{"formula": "amorphous SiO2 with 4.1 F per nm²", "case": "etch step (*O)3SiF + CF2(g) → (*O)2SiF-CF2-*O (CF2 inserting into the Si-O back bond), at a site with one Si that starts bonded to F at 1.56, O at 1.61, O at 1.62 and O at 1.64 Å, whose 1.62 Å bond breaks, 1.45 nm² cell", "xc": "rev-vdW-DF2//r²SCAN+rVV10", "remark": "not checked against measurements; one patch of a glass that a learned potential made; one site of one small amorphous model; the surface is metastable, as it has a lower form", "adsorption energy before reaction (negative if bound) [eV]": -0.28, "reaction energy (from the separated reactants to the product) [eV]": -1.34}